First-principles data

PBEsol ΔSCF on r²SCAN+rVV10 geometries run on bare Ru(0001), C atom (bonded to H, 2 C and Co, and to Ru of the surface; one of 4 alike) of intact adsorbed CoCp2, coverage 0.99 per nm² (remark: not checked against measurements; may be in another magnetic state) finished: core-level C 1s binding-energy shift (relative to C bonded to 4 H in gaseous CH4, after adding the adsorbate-free surface's work function) = -0.84 eV
r²SCAN+rVV10//rev-vdW-DF2 run on reaction SiH2I2* → SiH2I* + I* on Si-terminated PtSi(011) (axes b < a < c) precovered with 4.4 PF3 per nm², simulation cell of 1.58 nm² in the surface plane (remark: the same calculation in rev-vdW-DF2 missed its lab check on clean surfaces' barriers; the layer has a lower arrangement that the search missed; the surface itself rearranges; the layer rearranges into a higher form than its reference, and a lower one may exist; the search may have missed a lower arrangement of the layer; any barrier to entering the layer is left out) finished: energy of the transition state relative to the gas-phase reactant = 0.13 eV